Calculated properties

Formula & Space group & Case & Theory & Remark & Result \\
\hline
HfTiSbP & P63mc & - & DFT-PBE & - & density of states within about 0.4 eV of the Fermi level 0.374 states/eV per atom \\
V$_2$Ti$_3$Ge$_3$ & P6$_3$/mcm, no. 193 & uniaxially strained by -0.8% along [0001] & LDA (VWN) & - & density of states within about 0.4 eV of the Fermi level 0.754 states/eV per atom \\
PbVCSn & P3m1, no. 156 & lattice fixed to that of PbSiCSn & DFT (LDA) & - & density of states within about 0.4 eV of the Fermi level 0.598 states/eV per atom \\
Mn5Si3-type Ta$_5$Si$_3$ & - & - & DFT-PBEsol & - & density of states within about 0.4 eV of the Fermi level 0.618 states/eV per atom \\
VLiCl$_4$ & I4$_1$md, no. 109 & - & DFT-PBE & doubtful & density of states within about 0.4 eV of the Fermi level 0.506 states/eV per atom; spin polarisation near the Fermi level 100 % \\
Hf4SSe6Te & P3m1 & +1.5% uniaxial strain along [1-100] & PBE+D3(BJ) & doubtful & density of states within about 0.4 eV of the Fermi level 0.132 states/eV per atom \\
ordered Hf$_{0.5}$Ti$_{0.5}$NbO$_4$ & Cmm2, no. 35 & ε$_{biax}$ = +4.5% in the (010) plane & DFT-PBEsol & doubtful: the average over energy may be far from the value at the Fermi level itself, and can even change the other way & density of states within about 0.4 eV of the Fermi level 0.475 states/eV per atom \\
RuCo2NiSi8 & Pmmm & +1.2% shear strain between [010] and [100] & DFT-PBEsol & - & density of states within about 0.4 eV of the Fermi level 0.339 states/eV per atom; energy relative to the unstrained cell 0.515 meV/atom; shear stress 1.055 GPa \\